Simulation summary

- SrNbOsGa in F-43m, #216: PET-MAD-S 1.6+D3(BJ) (machine-learned potential) (remark: doubtful: the cell is unstable against strain in DFT) elastic tensor component C11 179.9 GPa, elastic tensor component C12 111.0 GPa, elastic tensor component C44 -10.83 GPa
- ScRh2Ni in P4/mmm, #123, on the lattice of ScRh2Pt: PBEsol direction-averaged ρλ 7.080 10⁻¹⁶ Ω m², ρλ figure of merit for basal-plane transport 6.644 10⁻¹⁶ Ω m², product of resistivity and electron mean free path along the c direction 8.149 10⁻¹⁶ Ω m²